Calculated properties

crystal  space group  case  functional  formation enthalpy [eV]
orthorhombic Al<sub>9</sub>Nb<sub>2</sub>TaTi<sub>4</sub>  Pmmm  neutral Al<sub>Ti</sub> (site 2 of 4), 32-atom cell, from the pure elements  DFT-LDA  0.2